- Mg₃Au₂In(101) slab (P4/mmm), thickness t = 9.5 Å: DFT (LDA) (remark: doubtful: it includes the strain energy of another functional's geometry) specific surface energy 1.09 J m-2
- Ti₃Ta₂C₄(001) slab (C2/m), thickness t = 19.6 Å: DFT-r2SCAN specific surface energy 2.71 J m-2
- Mg₄Sn₃(110) slab (Immm), thickness t = 7.9 Å: DFT-PBEsol specific surface energy 0.54 J m-2
- YPdAs(100) slab (Pnma), thickness t = 6.9 Å: DFT-HSE06 (remark: doubtful: it includes the strain energy of another functional's geometry) specific surface energy 1.42 J m-2
- Hf2NiSi2 (C2/m), (010) surface, 5.8 Å film: HSEsol (remark: doubtful: it includes the strain energy of another functional's geometry) specific surface energy 2.76 J m-2
- ordered MnP₀.₅As₀.₅(100) slab (Pmn2₁), thickness t = 9.7 Å: DFT-r2SCAN (remark: doubtful: it includes the strain energy of another functional's geometry) specific surface energy 1.24 J m-2
- ScZnSn(001) slab (Pnma), thickness t = 12.3 Å: DFT-PBEsol specific surface energy 1.11 J m-2
- Cs₂PbF₆(112̄0) slab (P3̄m1), thickness t = 6.4 Å: DFT-r2SCAN specific surface energy 0.29 J m-2
- Ti₂Ag(101) slab (I4/mmm), thickness t = 11.3 Å: HISS (remark: doubtful: it includes the strain energy of another functional's geometry) specific surface energy 2.14 J m-2
- Fr₂Na₃Br₅(010) slab (C2/m), thickness t = 4.7 Å: DFT-r2SCAN specific surface energy 0.16 J m-2
- Ta₃TiC₄(112̄0) slab (R3̄m), thickness t = 7.8 Å: optPBE-vdW (remark: doubtful: it includes the strain energy of another functional's geometry) specific surface energy 3.51 J m-2
- Al₂CS(110) slab (I4̄2d), thickness t = 5.3 Å: rMS-RPBEl (remark: doubtful: it includes the strain energy of another functional's geometry) specific surface energy 1.47 J m-2
- BaCu2HfSe4 (I222), (001) surface, 4.2 Å film: r2SCAN+SOC (remark: doubtful: it includes the strain energy of another functional's geometry) specific surface energy 0.25 J m-2
- ordered Hf₀.₅Ti₀.₅Pd₂Al(112̄0) slab (P6̄m2), thickness t = 6.3 Å: r2SCAN+D3(BJ) specific surface energy 2.23 J m-2
- Fe7Co (Fmmm), (110) surface, 9.9 Å film: DFT-r2SCAN (remark: doubtful) specific surface energy 2.48 J m-2
- Ni₂AlP(010) slab (P2₁/c), thickness t = 10.9 Å: MACE-MPA-0 (machine-learned potential) specific surface energy 1.48 J m-2
- La₂AuGe(110) slab (Fm3̄m), thickness t = 10.5 Å: DFT-HSE06 (remark: doubtful: it includes the strain energy of another functional's geometry) specific surface energy 0.74 J m-2
- AgTlO2 (R-3m), (11-20) surface, 12.0 Å film: DFT-HSE06 (remark: doubtful: it includes the strain energy of another functional's geometry) specific surface energy 0.52 J m-2
- ordered Mg₀.₅Zn₀.₅Se(100) slab (Pna2₁), thickness t = 10.6 Å: optB88-vdW (remark: doubtful: it includes the strain energy of another functional's geometry) specific surface energy 0.54 J m-2
- Rb₂HgGeSe₄(001) slab (I4̄2m), thickness t = 10.4 Å: DFT-r2SCAN specific surface energy 0.62 J m-2
- MoP₂(100) slab (Cmc2₁), thickness t = 9.4 Å: DFT (LDA) (remark: doubtful: it includes the strain energy of another functional's geometry) specific surface energy 2.72 J m-2
- BaIn₃Bi(100) slab (I4mm), thickness t = 9.8 Å: DFT-HSE06 (remark: doubtful: it includes the strain energy of another functional's geometry) specific surface energy 0.33 J m-2
- Y₃AuZn₂(112̄0) slab (P3̄m1), thickness t = 10.0 Å: mBEEF (remark: doubtful: it includes the strain energy of another functional's geometry) specific surface energy 1.05 J m-2
- LaAuSn(110) slab (F4̄3m), thickness t = 4.9 Å: DFT (LDA) (remark: doubtful: it includes the strain energy of another functional's geometry) specific surface energy 1.14 J m-2